Simulation summary

Within DFT-PBEsol, a neutral Al interstitial in InAlO3 (P63/mmc, hexagonal) (30-atom simulation cell) (remark: doubtful) is found to have a net magnetic moment of the simulation cell (spin only) of 0.278 μB and a max. atomic spin moment ms of 0.030 μB.

A (11-20)-oriented surface of InScO3 (P3m1, trigonal) (t_film = 10.1 Å) was studied in DFT-PBEsol, where its ionization potential (IP) equals 4.45 eV.

Co3Pd (Imm2, orthorhombic) was studied in DFT-PBEsol, where its lowest zone-centre optic mode frequency (negative when imaginary) equals 134.8 cm-1.

An ultrathin sheet of Zn2PBr (R3m, rhombohedral) (4 ML) was studied in PBE+D3(BJ) (remark: doubtful), where its electron work function equals 4.08 eV.

Within r2SCAN+rVV10, a neutral K-site vacancy in KFeSe2 (C2/c, monoclinic) (32-atom simulation cell) (remark: doubtful) is found to have a net magnetic moment of the simulation cell (spin only) of 0.012 μB and a max. atomic spin moment ms of 3.300 μB.

Within DFT-PBEsol, a (100)-oriented surface of PdPtGeSi (Pmn21, orthorhombic) (t_film = 5.4 Å) is found to have a surface energy of 1.51 J/m^2.

When Al (fcc, Fm-3m) is measured, the mean surface energy is 1.085 J/m² (polycrystal). The (110) surface of Al (Fm-3m) (5.6 Å film) was studied in DFT-PBE (remark: doubtful: it includes the strain energy of another functional's geometry), where its surface energy equals 0.93 J/m^2.

Within HSEsol, the (010) surface of BiSb (P21/m) (11.2 Å film) is found to have an E_vac − E_CBM of 4.35 eV.

NbP (I41md) was studied in DFT-PBE, where its average volume per atom equals 16.1 Å³ per atom.

In2GaTe3 (P-3m1, trigonal) was studied in DFT-PBE, where its unit-cell parameter a equals 4.382 Å and its unit-cell parameter c equals 10.66 Å.

Within DFT-PBE, a neutral Pb vacancy in matlockite (PbFCl) (P4/nmm) (24-atom cell, from the pure elements) (remark: doubtful) is found to have a formation energy of 5.32 eV.

Within DFT-PBE, a (10-10)-oriented surface of Li3Sc2AlAs3I3 (P31m, trigonal) (t_film = 6.0 Å) is found to have a surface energy of 0.47 J/m^2.

Within PBE+D2, a neutral Sb-on-Te antisite (site 2 of 4) in hexagonal GeSb4Te7 (P-3m1) (36-atom cell) is found to have a theoretical ε(lowest unoccupied) − ε(highest occupied) of 0.000 eV.

Within DFT-PBEsol, Cd on the Al site in RuCuAl4 (I422, tetragonal) (Cd doping level: 6.25%) is found to have a unit-cell parameter a of 5.977 Å, a unit-cell parameter c of 5.155 Å, an average distance from the impurity site to the 15 nearest atoms of 3.018 Å and a relative change in volume per atom of 1.897 %.

Within DFT-PBEsol, neutral interstitial Li in ordered Ga0.5Al0.5P (R3m, rhombohedral) (32-atom supercell, referenced to the pure elements) is found to have a formation energy of 0.32 eV.

A (101)-oriented surface of ordered Mg2Si0.5Ge0.5 (P4/mmm, tetragonal) (t_film = 10.9 Å) was studied in HSE03, where its theoretical minimum vertical band gap equals 0.786 eV.

Within DFT-PBEsol, the (11-20) surface of Zr2Co2PSb (R3m) (8.3 Å film) is found to have an electron work function of 3.86 eV.

Within DFT (LDA), a (010)-oriented surface of ordered ZnS0.5Se0.25Te0.25 (Cm, monoclinic) (t_film = 10.1 Å) is found to have an ionization potential (IP) of 5.75 eV.

A (100)-oriented surface of Cu2MnSn (Ama2, orthorhombic) (t_film = 6.4 Å) was studied in DFT-PBE (remark: not the ground state), where its theoretical band gap Eg equals 0.00 eV.

An ultrathin sheet of SnTe5 was studied in DFT-PBEsol, where its electron work function equals 4.87 eV.

Within HSE06@PBE, the (100) surface of BaTeS2 (P-421m) (10.8 Å film) is found to have a theoretical band gap Eg of 1.84 eV.

A (100)-oriented surface of ScAg2 (I4/mmm, tetragonal) (t_film = 7.1 Å) was studied in DFT-PBE, where its electron work function equals 3.60 eV.

Within MS2, ordered InAs0.5Sb0.5 (Pmn21, orthorhombic) (remark: doubtful: it includes the strain energy of another functional's geometry) is found to have a formation enthalpy of -0.13 eV per atom.

A (11-20)-oriented surface of Al3P2As (P3m1, trigonal) (t_film = 5.9 Å) was studied in DFT-PBEsol, where its E_vac − E_CBM equals 5.22 eV.